First-principles data

Compound  Space group  Case  Method  Remark  E_f [eV]
Ba₈RhPtAg₂  P2/m  neutral Ba vacancy (next to 2 Ag and 1 Rh), 24-atom host supercell, chemical potentials taken from the elemental phases  r²SCAN+SOC  doubtful: it includes the strain energy of another functional's geometry  1.78
Y5Pd2Ag  Fmmm  neutral Y vacancy (3-fold site), 32-atom cell, from the pure elements  PET-OMAD-S (machine-learned potential)  -  1.79
MgZnS2  Pna21  neutral Zn-on-Mg antisite, 32-atom cell, from the pure elements  r²SCAN+D3(BJ)  -  1.41
In₇As₆Sb  P1  neutral In vacancy (site 1 of 7), 28-atom host supercell, chemical potentials taken from the elemental phases  HSE06 hybrid DFT  doubtful: it includes the strain energy of another functional's geometry  3.82
Ga₆PAs₅  P31m  neutral Ga vacancy (site 3 of 3), 36-atom host supercell, chemical potentials taken from the elemental phases  PBEsol+D3(BJ)  doubtful: it includes the strain energy of another functional's geometry  3.23
MgHgTe₂  P-4m2  neutral Te vacancy, 32-atom host supercell, chemical potentials taken from the elemental phases  r²SCAN+SOC  -  2.40
Al₂BP₂As  P3m1  neutral B vacancy, 54-atom host supercell, chemical potentials taken from the elemental phases  DFT (PBEsol)  -  1.58
Hf₃Rh₂NiGa₃  P31m  neutral Ga-on-Hf antisite defect, 27-atom host supercell, chemical potentials taken from the elemental phases  optB86b-vdW  doubtful: it includes the strain energy of another functional's geometry  1.44
AcHgO₆I  P312  neutral interstitial I, 27-atom host supercell, chemical potentials taken from the elemental phases  mBEEF  doubtful: it includes the strain energy of another functional's geometry  3.95
Mo₂Ru₂CN  Pm  neutral Mo vacancy (next to 2 C and 1 N), 36-atom host supercell, chemical potentials taken from the elemental phases  HSE06 hybrid DFT  doubtful: it includes the strain energy of another functional's geometry  2.86
Ag₁₂InSn₃  P4/mmm  neutral interstitial Sn, 32-atom host supercell, chemical potentials taken from the elemental phases  MS-PBEl  doubtful: it includes the strain energy of another functional's geometry  2.58
CdHg₅Te₆  P1  neutral H in an interstitial position, 24-atom host supercell, chemical potentials taken from the elemental phases  r2SCAN meta-GGA  -  1.34
KBiSSe  R3m  neutral Se-on-S antisite defect, 28-atom host supercell, chemical potentials taken from the elemental phases  DFT (PBEsol)  -  0.13
Ta2CoAl3  P63/mmc  neutral O interstitial, 36-atom cell, from the pure elements  r²SCAN+rVV10  -  -1.69
Ba₂MgSbO₆  Fm-3m  neutral interstitial Sb, 30-atom host supercell, chemical potentials taken from the elemental phases  DFT-LDA  doubtful: it includes the strain energy of another functional's geometry  0.33
Y3RhPd2InSn2  Cm  neutral Pd vacancy, 27-atom cell, from the pure elements  HSE06 hybrid DFT  doubtful: it includes the strain energy of another functional's geometry  2.49
Mo₆PtAl  P-4m2  neutral Mo-on-Pt antisite defect, 32-atom host supercell, chemical potentials taken from the elemental phases  DFT (PBEsol)  -  0.83
Ca₆FeN₅  P6₃/mcm  neutral interstitial N, 24-atom host supercell, chemical potentials taken from the elemental phases  DFT (PBEsol)  -  -0.14
α-LiNbWO₆  -  neutral Nb-on-W antisite defect, 36-atom host supercell, chemical potentials taken from the elemental phases  r2SCAN meta-GGA  doubtful: two programs disagree under PBEsol  0.55
Y₆RhZn  C2/m  neutral Zn vacancy, 32-atom host supercell, chemical potentials taken from the elemental phases  r2SCAN meta-GGA  -  0.84
Ba₂Au₃Zn₄Sn  C222  neutral Zn-on-Au antisite defect (4-fold site), 30-atom host supercell, chemical potentials taken from the elemental phases  optPBE-vdW  doubtful: it includes the strain energy of another functional's geometry  0.51
BaSrMgPd  R3m  neutral H in an interstitial position, 28-atom host supercell, chemical potentials taken from the elemental phases  DFT (PBEsol)  -  -0.53
Ti2VGe2  P4/mbm  neutral Ti-on-Ge antisite, 30-atom cell, from the pure elements  DFT-LDA  doubtful: it includes the strain energy of another functional's geometry  2.72
Cd3ZnS4  R3m  neutral Cd vacancy (site 1 of 3), 32-atom cell, from the pure elements  HSE06 hybrid DFT  doubtful: it includes the strain energy of another functional's geometry  4.83
La3Ag5Zn6  C2/m  neutral La vacancy (18-fold site), 28-atom cell, from the pure elements  r2SCAN meta-GGA  -  2.68
Zr₄IrGa  P4/mcc  neutral Ir-on-Ga antisite defect, 24-atom host supercell, chemical potentials taken from the elemental phases  r²SCAN+SOC  -  -0.44
VMnIrNi  Pmmm  neutral Mn-on-Ir antisite, 32-atom cell, from the pure elements  DFT (PBEsol)  doubtful  1.04
ScHf₂NiCu₂Al₃  Amm2  neutral Al-on-Ni antisite defect, 36-atom host supercell, chemical potentials taken from the elemental phases  MS-B86bl  doubtful: it includes the strain energy of another functional's geometry  1.63
Sc₄In₃AlN₈  Pm  neutral N vacancy (next to 1 Al and 5 Sc), 32-atom host supercell, chemical potentials taken from the elemental phases  DFT (PBEsol)  -  4.00
Zr₆PtGe₂  P31m  neutral Pt-on-Ge antisite defect, 27-atom host supercell, chemical potentials taken from the elemental phases  r²SCAN+SOC  doubtful: it includes the strain energy of another functional's geometry  0.55
double perovskite Ba₂CoReO₆  -  neutral Co-on-Re antisite defect, 40-atom host supercell, chemical potentials taken from the elemental phases  r2SCAN meta-GGA  not the ground state  2.49
W2TiMoS8  Pmm2  neutral S vacancy (next to 1 Mo and 2 W), 24-atom cell, from the pure elements  r²SCAN-L  doubtful: it includes the strain energy of another functional's geometry  3.26